Calculated properties

According to r²SCAN, barium tantalum oxide (BaTa₂O₆) (P3̄1m) has a per-axis rms displacement of Ba atoms from equilibrium at 0 K of 0.042 Å, a per-axis rms displacement of Ta atoms from equilibrium at 0 K of 0.032 Å and a per-axis rms displacement of O atoms from equilibrium at 0 K of 0.058 Å.